C15b Laves phase CaMgNi4; HSE06 hybrid DFT (remark: doubtful: a missing or small moment may come from starting with too little spin, or none); density of states within about 0.2 eV of the Fermi level 0.665 states/eV per atom